Computed values

r2SCAN+rVV10 run on clean GaP(110) surface, reaction H2Se(g) → SeH* + H* (dissociative adsorption; SeH goes to the Ga atom and H to the P atom) at two bonded surface atoms (bare Ga and bare P), 1.25 nm² supercell (remark: not checked against measurements) finished: adsorption energy before reaction (negative if bound) = -0.99 eV, reaction energy (from the separated reactants to the product) = -1.41 eV
r2SCAN meta-GGA run on 4H-SiC (P63mc) doped with beryllium to 3.0×10²¹ cm⁻³ (6.25% of the carbon sites), dopants: neutral and periodic, site: quasi-cubic, neighbors: 4 Si, lattice: undoped r2SCAN, site symmetry: 3m, SOC: off (remark: not checked against measurements; another form is close in energy, and other methods may prefer it; the valence band edge is ill-defined) finished: calculated mean energy of the minority-spin Be p level in the gap (above the valence band edge) = 0.61 eV, calculated bottom of the minority-spin Be p level in the gap (above the valence band edge) = -0.12 eV, calculated top of the minority-spin Be p level in the gap (above the valence band edge) = 0.91 eV, filling of the minority-spin Be p level in the gap = 100 %, share on Be of the minority-spin Be p level in the gap = 28 %
PBEsol on rescaled r2SCAN geometries run on Os2Al3 in I4/mmm, #139, free-standing 0.22 nm thick (110) film, 1-atom-thick layer (remark: not checked against measurements) finished: excess energy over the bulk crystal (0 K) = 1.880 eV/atom, excess energy per nominal surface area (0 K) = 2.42 J/m²
r2SCAN+rVV10 run on Pd_3/1T-SnS2 (monolayer) (remark: this method missed its lab check; reactions weren't searched for, so a lower one may exist) finished: energy of a form that breaks surface bonds, relative to the lowest intact form = -1.20 eV
DFT (PBEsol) run on wurtzite-type AlN with lithium substituted on 12.5% and hafnium on 25% of the cation sites, zero stress, one Al30Hf12Li6N48 SQS supercell, coherent switching path through the planar layered-hexagonal structure (remark: not checked against measurements) finished: switching barrier = 21.8 meV per formula unit, energy of the reversed state relative to the start, with the dopants left in place = 2.5 meV per formula unit, spontaneous polarization (half the charge switched along c) = 96.2 μC/cm²
HSE06 on r2SCAN geometries run on amorphous Ga-Zn-O with Ga:Zn = 1:2, Zn atom (neighbours O at 1.91, 2.00 and 2.09 Å; nearest metal Zn at 2.61 Å; 2.27 Å from the defect) at an O vacancy holding one H (charge 0; as H on metal; the missing O was bonded to 1 Ga and 3 Zn; nearest metals Ga at 2.0 Å, Zn at 2.0 Å, Zn at 2.3 Å, Zn at 2.4 Å and Ga at 3.6 Å) (remark: a learned potential made the glass; this form is never the stable one in HSE06) finished: net s spin on the atom (in its PAW sphere) = 0.076 electrons, net p spin on the atom (in its PAW sphere) = 0.068 electrons, net d spin on the atom (in its PAW sphere) = 0.009 electrons
DFT (PBEsol) run on β-Si3N4(0001) with 6.0 NH2 and 6.0 NH per nm², band of the bend of NH bonded to two Si (the 4th highest in wavenumber of 4 such; one mode per cell) at the reacting site after the step N-H* + SiCl4 → N-SiCl3* + HCl, 1.5 nm² cell (remark: such values missed their lab check in r2SCAN+rVV10; the product may have lower forms) finished: harmonic wavenumber = 993 cm-1
PW6B95-D3(BJ)//ωB97X-D3(BJ) run on gas-phase reaction Al(CH3CH(CH3)O)(CH3)2 + Si(OH)3(Si(OH)3) → Al(CH3CH(CH3)O)(Si(OH)3)(CH3) + Si(OH)3(CH3), second reactant: a molecular model of an oxygen vacancy, which is an Si-Si bond; surface modeled: silica (remark: not checked against measurements; the pair has a much lower bound form, so the molecule may stay on the site instead) finished: reaction enthalpy at 298 K = -10.3 kJ/mol
DFT-LDA run on layered hexagonal Al0.67Sc0.33N with its layers held flat and P on 4.17% of the anion sites, zero stress, one Al32Sc16P2N46 special quasirandom structure (SQS) (remark: not checked against measurements) finished: lattice constant a = 3.455 Å, lattice constant c = 4.231 Å
optB88-vdW//rev-vdW-DF2 run on Ru(tmm)(CO)3 adsorbed on Ru(10-15) precovered with 8.9 CO per nm², 1.69 nm² cell, tmm: trimethylenemethane (remark: the same calculation in rev-vdW-DF2 missed its lab check on clean surfaces; an adsorbed state may be short-lived; it may split as it lands) finished: change in adsorption energy from the clean surface (positive if weaker) = 2.06 eV
HSE06-D3(BJ)//r2SCAN+rVV10 run on α-cristobalite SiO2(101) with 4.9 single silanols per nm², reaction O-SiH2(SiH3)* + H2O → O-SiH2(OH)* + SiH4 (co-reactant's ligand exchange; following O-H* + Si3H8 → O-SiH2(SiH3)* + SiH4; the grafted Si is bonded to one O of the surface), 1.63 nm² cell (remark: not checked against measurements) finished: adsorption energy before reaction (negative if bound) = -0.72 eV, reaction energy (from the separated reactants to the separated products) = -1.24 eV, reaction energy (from the separated reactants to the separated products, at the best site found) = -1.27 eV, reaction energy (from the separated reactants to the adsorbed products, before desorption) = -1.55 eV, desorption energy of the gaseous product = 0.31 eV
r2SCAN+rVV10 with PBEsol's Born charges and ε∞ run on perovskite SrZrO3 with 1 Ge for Zr in 8 formula units, stress-free, space group P-1, pseudocubic axes a ≤ b ≤ c, single domain at 0 K and fixed strain (remark: this method missed its lab check) finished: lowest principal static permittivity = 31.1, middle principal static permittivity = 31.5, highest principal static permittivity = 51.0
harmonic transition-state theory on rev-vdW-DF2 run on cleavage of CH2CH* into C2H2* and H* on the Al/Cu-terminated (101) surface of θ-phase CuAl2 (remark: this method missed its lab check on barriers) finished: log10 of the forward rate constant in s⁻¹ (200 °C) = 2.0, log10 of the forward rate constant in s⁻¹ (300 °C) = 3.9, log10 of the forward rate constant in s⁻¹ (400 °C) = 5.2, log10 of the backward rate constant in s⁻¹ (300 °C, per site at unit coverages) = 4.9
r2SCAN+rVV10 run on layered hexagonal (held flat) AlN with O on 6.25% of the anion sites and compensating vacancies on 2.08% of the cation sites, clamped to the wurtzite phase's (0001) plane at -2% biaxial strain, Al47N45O3 cell finished: mean Bader charge of Al = 2.53 e, mean Bader charge of N = -2.53 e, mean Bader charge of O = -1.74 e
HSE06 hybrid DFT run on cubic Y2O3 in Ia-3, F on O's site next to F on O's site, charge +1, spin 1/2, about C1 symmetry, nucleus: Y with 4 O at 2.19 to 2.30 Å and 2 F at 2.32 to 2.42 Å, with the most spin (remark: hardly checked against measurements for such a metal; this charge is never the stable one; the orbital term is left out, and may be large; the isotropic part lacks core polarization) finished: principal ⁸⁹Y hyperfine value (smallest in size) = -39.3 MHz, principal ⁸⁹Y hyperfine value (middle in size) = -39.9 MHz, principal ⁸⁹Y hyperfine value (largest in size) = -52.2 MHz
r2SCAN-D4//ωB97X-D3(BJ) run on the gas-phase protolysis WH2Cp2 + CH3CH2OH → WH2(CH3CH2O)Cp + CpH (remark: the same calculation in ωB97M-V missed its lab check on activation energies; part of the path wasn't followed, so the barrier may be higher) finished: activation enthalpy at 298 K (from separated reactants, singlet path) = 112.5 kJ/mol
RPBE at r2SCAN's lattice run on zinc-blende GaAs in F-43m, B on Ga's site next to a vacancy of As, charge +3, C3v symmetry, local vibrational mode: the highest of 2, 2-fold degenerate finished: harmonic wavenumber (64-site cell, one k-point) = 631 cm-1
rev-vdW-DF2 run on the reaction CCH2CHCC* → CCHCHCC* + H* on Ir(100) finished: C-H distance in the transition state (breaking bond) = 1.46 Å, magnitude of the transition state's imaginary frequency (rigid slab) = 795 cm-1, net Bader charge on the adsorbate in the transition state = -0.69 e, zero-point correction to the forward barrier = -0.15 eV
r2SCAN on HSE06 geometries run on theta-Al2O3, vacancy-N pair (Va_O–N_O), charge 0, spin 1/2, on the O site with 3 Al at a mean 1.83 Å and the O site with 4 Al at a mean 1.93 Å, about Cs symmetry, nucleus: O with 4 Al at 1.78 to 1.99 Å, 1.78 Å from the atom with the most spin (remark: this charge is never the stable one) finished: quadrupole coupling eQVzz/h of ¹⁷O = -0.99 MHz, net spin on the atom (in its Voronoi cell) = 0.021 electrons
binary-encounter-Bethe (BEB) theory on G0W0 levels//ωB97X-D3(BJ) run on gaseous AlCl(NH3), name: amminechloroaluminium (remark: not checked against measurements) finished: electron-impact ionization rate coefficient (Maxwellian electrons, kT = 2 eV) = 1e-15 m³/s, electron-impact ionization rate coefficient (Maxwellian electrons, kT = 3 eV) = 5.5e-15 m³/s, electron-impact ionization rate coefficient (Maxwellian electrons, kT = 5 eV) = 2.6e-14 m³/s, electron-impact ionization rate coefficient (Maxwellian electrons, kT = 10 eV) = 1e-13 m³/s
PBEsol ΔSCF on r2SCAN+rVV10 geometries run on fully H-covered 4H-SiC(0001) (one adatom on each surface Si site), F atom (in ClF, which has no bond to the surface; bonded to Cl) of reacted ClF3 (split into ClF (with no bond to the surface) and 2 × F (on Si)), at a coverage of 1.02/nm² (remark: not checked against measurements; other products may be lower; less sure, as electrons probably drifted into a level that the hole pulls down; a charge-transfer final state, so the main line may lie higher) finished: core-level F 1s binding-energy shift (relative to F bonded to Cl in gaseous ClF3, a mean over 3 such atoms) = -4.18 eV
r2SCAN meta-GGA run on TiB2 in P6/mmm, #191, AlB2 structure, under uniaxial tensile stress along [10-10] finished: transverse strain (along [-12-10], at 1% tensile strain) = -0.1 %, transverse strain (along [-12-10], at 2.5% tensile strain) = -0.2 %, transverse strain (along [-12-10], at 5% tensile strain) = -0.3 %, transverse strain (along [-12-10], at 7.5% tensile strain) = -0.4 %, transverse strain (along [-12-10], at 10% tensile strain) = -0.6 %, transverse strain (along [-12-10], at 12.5% tensile strain) = -0.7 %
r2SCAN ΔSCF on r2SCAN+rVV10 geometries run on Si(100)-p(2×2) (clean, buckled dimers), N atom (bonded to 2 C and Hf, and to Si of the surface; one of 2 alike) of intact adsorbed Hf(NEtMe)4, at a coverage of 0.42/nm² (remark: not checked against measurements) finished: core-level N 1s binding-energy shift (relative to N bonded to 2 C and Hf in gaseous Hf(NEtMe)4) = 1.46 eV, initial-state part of the N 1s shift (relative to N bonded to 2 C and Hf in gaseous Hf(NEtMe)4) = 3.04 eV, final-state (screening) part of the N 1s shift (relative to N bonded to 2 C and Hf in gaseous Hf(NEtMe)4) = -1.58 eV
r2SCAN meta-GGA run on AlN in P63mc, #186, interstitial Na at the threading mixed (a+c) dislocation, slip vector 1/3⟨11-23⟩, slip plane (1-100), line sense [0001], minimum-energy core found, single defect in a cell 10.0 Å long along the line (remark: not checked against measurements) finished: transition level above the bulk valence band (+1/-1, at the core) = 2.48 eV, transition level above the bulk valence band (-1/-2, at the core) = 3.20 eV, transition level above the bulk valence band (-2/-3, at the core) = 3.21 eV, transition level above the bulk valence band (+1/-1, in the bulk) = 4.78 eV